Within PET-OMat-S (machine-learned potential), Hf substituting for Sc in BaScAu (P4/nmm) (1 in 8) is found to have a substitution energy of 0.61 eV.

Within MACE-MPA-0 (machine-learned potential), Al substituting for In in In2Ga4As3Sb3 (P31m) (1 in 6) is found to have a substitution energy of -0.18 eV.

Within LDA, the point defect Zn$_{\mathrm{Ir}}$ in L10 VIr (P4/mmm) (1 of 16 replaced) (remark: doubtful: it includes the strain energy of another functional's geometry) is found to have a substitution energy of 0.75 eV.

The point defect Pb$_{\mathrm{As}}$ (5-fold site) in LaIrPdAs$_2$ (P4/nmm) (1 of 16 replaced) was studied in r2SCAN, where its substitution energy equals 1.19 eV.

The point defect Na$_{\mathrm{Mo}}$ in 2H-MoS$_2$ (1 of 18 replaced) was studied in r²SCAN+D3(BJ), where its substitution energy equals 5.60 eV.

Within r2SCAN, the point defect N$_{\mathrm{C}}$ in Hf$_4$C$_2$SbTe (P$\bar{6}$m2) (1 of 8 replaced) is found to have a substitution energy of -0.89 eV.

Within HSE06, the point defect Cl$_{\mathrm{Br}}$ (site 2 of 2) in CaH$_2$PbO$_2$Br$_2$ (Cm) (1 of 8 replaced) (remark: doubtful: it includes the strain energy of another functional's geometry) is found to have a substitution energy of -0.30 eV.

The point defect Ni$_{\mathrm{Pd}}$ in 1T-PdSe$_2$ (P$\bar{3}$m1) (1 of 9 replaced) was studied in r2SCAN (remark: doubtful: it includes the strain energy of another functional's geometry), where its substitution energy equals 0.04 eV.

Within r²SCAN+SOC, the point defect P$_{\mathrm{C}}$ in Mg$_2$Rh$_6$C (Fm$\bar{3}$m) (1 of 4 replaced) is found to have a substitution energy of -1.24 eV.

Within HSE06, Co substituting for Ru (site 2 of 2) in Ru2Si (Pnma) (1 in 16) (remark: doubtful: it includes the strain energy of another functional's geometry) is found to have a substitution energy of 0.80 eV.

Within MACE-MPA-0 (machine-learned potential), the point defect Ag$_{\mathrm{Pb}}$ (8-fold site) in antiferroelectric PbZrO$_3$ (1 of 8 replaced) is found to have a substitution energy of 2.14 eV.

Within HSE06, Ga substituting for Si in CaZrSi2O7 (C2) (1 in 6) is found to have a substitution energy of 5.87 eV.